First-principles data

## C₉H₆N₂S (P-1, triclinic)
r2SCAN+rVV10 results
ΔH_f: 0.1 eV per atom

## Os₂SmSi₂ (I4/mmm, tetragonal)
r²SCAN results
ΔH_f: -0.8 eV per atom